N12 run on La7Bi3N2 [I4/mmm], neutral V(Bi) defect (12-fold site), supercell of 24 atoms finished: electronic density of states near the Fermi level (within about 0.4 eV) = 1.202 states/eV per atom
DFT-r2SCAN run on SrFe2P4 [I4/mmm], As(P) defect, 1 out of 16 finished: a = 6.639 Å, c lattice constant = 5.330 Å, mean dopant-site bond length (CN = 4) = 2.319 Å, relative variation of the volume per atom = 1.308 %
DFT-r2SCAN run on WAl4 [Cm] finished: a = 5.242 Å, b-axis length = 17.69 Å, c lattice constant = 5.201 Å
DFT-r2SCAN run on V3WRh8 [C2/m] finished: ρ = 11.65 g/cc, avg. NN distance rNN = 2.608 Å, a = 7.685 Å, b-axis length = 7.699 Å, c lattice constant = 5.911 Å, conventional-cell β = 108.9 degrees